Calculations on neutral B$_{i}$ in tetragonal SnRhSr in P4/nmm, tetragonal (supercell size: 24 atoms) with r²SCAN yield a largest atomic shift in the host crystal of 0.724 angstrom. With HSE06, we obtain for neutral S$_{i}$ in orthorhombic Au$_4$Tl$_2$S$_3$ in Pmmn, orthorhombic (supercell size: 36 atoms) a largest atomic shift in the host crystal of 0.416 angstrom.